DFT results

| Formula | Space group | System | Method | Remark | Substitution energy [eV] |
|---|---|---|---|---|---|
| ordered Mg0.375Zn0.625S0.625Te0.375 | P3m1 | Zn-site Sb (site 5 of 5), 1 out of 15 | WC | doubtful: it includes the strain energy of another functional's geometry | 2.0 |
| AuTi3C | Pm-3m | C-site O, 1 out of 8 | r²SCAN+rVV10 | doubtful | -3.7 |
| In4Rh2Sc3 | P-6 | In-site Al (12-fold site), 1 out of 12 | r²SCAN+SOC | doubtful: it includes the strain energy of another functional's geometry | -0.3 |
| zinc metagermanate ilmenite | - | Ge-site Au, 1 out of 8 | DFT-PBEsol | - | 6.3 |